{"compound": "MgSc2Au4In", "space_group": "R-3m", "system": "neutral In-on-Au antisite (next to 6 Au, 1 In, 3 Mg and 4 Sc), 32-atom cell, from the pure elements", "method": "DFT-r2SCAN", "defect formation enthalpy ΔH_f [eV]": 0.75}
{"compound": "GeBiTe3", "space_group": "P-1", "method": "DFT (LDA)", "DOS within ~0.4 eV of E_F [states/eV per atom]": 0.572}
{"compound": "(10-11)-oriented rhombohedral Ir3Cu2 surface", "space_group": "R-3m, no. 166", "system": "9.2 Å thin film", "method": "DFT-PBEsol", "calculated band-gap energy [eV]": 0.00}
{"compound": "CaGa2Sn", "space_group": "Pnma", "system": "Bi substituting for Sn, 1 in 8", "method": "r2SCAN+D3(BJ)", "remark": "doubtful", "DOS within ~0.4 eV of E_F [states/eV per atom]": 0.246}
{"compound": "Ti6NbBi", "space_group": "Amm2", "method": "DFT-r2SCAN", "a-axis length [Å]": 4.537, "lattice parameter b [Å]": 6.730, "c [Å]": 9.473}
{"compound": "rhombohedral Cr2TiTa2C5", "space_group": "R3m, no. 160", "system": "Mn-on-Ti substitution (Mn_Ti), substituted fraction x = 1/4", "method": "DFT-r2SCAN", "remark": "not the ground state", "DOS within ~0.4 eV of E_F [states/eV per atom]": 0.323, "spin polarization ratio near the Fermi energy [%]": 31.35, "largest atomic spin magnetic moment [μB]": 2.853}
{"compound": "2H-tungsten telluride", "system": "isolated sheet, 4 layers thick", "method": "r2SCAN+rVV10", "energy of cleavage [J/m^2]": 0.38}
{"compound": "orthorhombic RbPdCuF5", "space_group": "Imma, no. 74", "system": "neutral Pd vacancy (V_Pd), 32-atom supercell", "method": "DFT-HSE06", "DOS within ~0.4 eV of E_F [states/eV per atom]": 0.016, "net spin magnetic moment per cell [μB]": 4, "largest atomic spin magnetic moment [μB]": 0.870}
{"compound": "tetragonal LaCu2BiO2Se2", "space_group": "P4mm, no. 99", "system": "Sb-on-Bi substitution (Sb_Bi), substituted fraction x = 1/4", "method": "MACE-MPA-0 (machine-learned potential)", "substitution energy E_sub [eV]": 0.28}
{"compound": "(10-10)-oriented hexagonal Sc3IrGa5 surface", "space_group": "P-62m, no. 189", "system": "5.7 Å thin film", "method": "HISS", "remark": "doubtful: it includes the strain energy of another functional's geometry", "γ_surf [J/m^2]": 1.73}
{"compound": "(101)-oriented tetragonal Nb8Au surface", "space_group": "I4/mmm, no. 139", "system": "9.5 Å thin film", "method": "DFT-HSE06", "calculated band-gap energy [eV]": 0.00}
{"compound": "monoclinic RbLiZnO2", "space_group": "C2/m, no. 12", "system": "S-on-O substitution (S_O) (3-fold site), 4.17% S doping", "method": "N12-SX", "calculated width of the largest electronic gap close to E_F [eV]": 3.812, "calculated gap between the highest occupied and lowest unoccupied levels [eV]": 3.812}